First-principles data

- (100) intermetallic FePtCu2 surface [I-4m2, No. 119], 7.4 Å thick layer: r²SCAN surface energy 1.98 J/m²